First-principles data

According to rev-vdW-DF2, the reaction MoH2(EtCp)2* → MoH(EtCp)2* + H* on Mo(110) precovered with 9.1 O per nm² (1.75 nm² cell) has a dTS(Mo-H), breaking bond of 2.22 angstrom, a magnitude of the TS imaginary frequency with the slab atoms held fixed of 461 cm⁻¹, a Bader charge on the adsorbate in the transition state (net) of -1.17 e and an E_ZPE(TS) − E_ZPE(IS) of -0.04 eV.